rocksalt-structured MgO/CaO superlattice with (110) interfaces, alternating layers 3 and 1 cation planes thick, mechanically free by DFT-PBEsol (remark: not checked against measurements) -> energy relative to 0.75 rock-salt MgO + 0.25 rock-salt CaO 172.2 meV per formula unit
rocksalt MgO with 4 Mg replaced by Ca in a supercell of 16 formula units, one special quasirandom structure, stress-free by DFT (LDA) (remark: not checked against measurements) -> energy relative to 0.75 rock-salt MgO + 0.25 rock-salt CaO 156.4 meV per formula unit